Simulation summary

1. Sn₂PtS₄Se₂, 2D form: rev-vdW-DF2 (remark: doubtful) EA 5.03 eV
2. Zn₂ZrF₈ (110) in C2/m, 11.2 Å thick layer: GGA-PBEsol EA 4.19 eV
3. quartz (silica) in P3₂21, (0001) surface, 5.5 Å thick layer: r²SCAN EA 4.38 eV [experimental value: SiO2 (amorphous): electron affinity 0.9 eV (298 K)]
4. MgNiO₃ (100) in Pnma, 10.2 Å thick layer: HSEsol (remark: doubtful: this k-mesh is coarse for a metal) EA 6.37 eV
5. CdSiSb2 in I-42d, (110) surface, 4.5 Å film: GGA-PBEsol EA 4.38 eV
6. Ag₂GeTe₃ (010) in Cc, 13.3 Å thick layer: mBEEF EA 4.85 eV
7. BaHOBr (010) in Pnma, 10.8 Å thick layer: DFT-LDA EA 1.88 eV
8. Al₄N₂PAs (11-20) in P3m1, 3.5 Å thick layer: HSE EA 2.78 eV
9. ZnTiO₃ (zinc metatitanate) in P-1, (001) surface, 10.0 Å thick layer: r²SCAN+D3(BJ) EA 4.17 eV
10. HfZr₂S₆ in P-31m, 2D form, 2-layer: DFT-LDA EA 5.54 eV
11. CaAl₂Te₄ (100) in P4/nbm, 8.0 Å thick layer: GAM EA 3.73 eV
12. Ca2LaSbO6 in P21/c, (001) surface, 16.5 Å film: HSE (remark: doubtful: the cells may differ in a second way, such as a distortion that only some of them made, so their differences needn't come from the stated change) EA 1.02 eV
13. MgCd₂S₂Te (11-20) in P3m1, 8.5 Å thick layer: HSE EA 3.61 eV
14. CuCdAlS₃ (010) in Cm, 3.8 Å thick layer: vdW-DF2 EA 3.50 eV
15. InGa₄NAs₄ (010) in Cm, 5.9 Å thick layer: HISS+SOC EA 4.32 eV
16. InAl₅As₆ (100) in C2, 12.2 Å thick layer: r²SCAN+D4 EA 4.18 eV
17. NiAs-type barium oxide (10-10) in P6₃/mmc, 16.2 Å thick layer: HISS EA 0.57 eV [experimental value: BaO (Fm-3m): electron affinity 1 eV (single crystal, approximate value, optical)]
18. ordered AlP₀.₅Sb₀.₅ (11-20) in R3m, 6.2 Å thick layer: DFT-LDA EA 5.17 eV
19. InBiSe₂ (11-20) in R3m, 8.4 Å thick layer: optB86b-vdW EA 3.61 eV
20. MnPd2O6 in P-31m, sheet, 2 layers: rVV10 EA 6.81 eV
21. Mg₂SeI₂, 2D form: PBEsol+D3 EA 3.49 eV
22. GaSe (gallium selenide), 2D form: BLYP+D3(BJ) EA 3.33 eV
23. SnGeSe₃ in P2₁/c, 2D form, 2-layer: rVV10 EA 4.58 eV
24. CdSnAsSb in Cc, (010) surface, 9.0 Å film: GGA-PBEsol EA 4.34 eV
25. MnBr₂ (manganese(II) bromide) in P6₃mc, 2D form, 2-layer: rev-vdW-DF2 EA 4.77 eV
26. ordered AlAs₀.₄Sb₀.₆ (11-20) in R3m, 6.3 Å thick layer: r²SCAN EA 4.89 eV
27. RbKMgH4 in I4mm, (100) surface, 6.1 Å film: r²SCAN EA 0.66 eV
28. CoIn₂ (101) in I4/mcm, 4.2 Å thick layer: GGA-PBEsol EA 4.05 eV
29. Sb2Te5 in C2/m, sheet, 2 layers: r²SCAN+D3(BJ) EA 4.25 eV
30. CsYMnBr₆ (11-20) in P312, 7.0 Å thick layer: GGA-PBEsol EA 4.11 eV
31. Cd4ZnO5 in R3m, (11-20) surface, 5.2 Å film: vdW-DF-C09 EA 4.50 eV
32. GaSF, sheet: HSE12s (remark: doubtful) EA 3.16 eV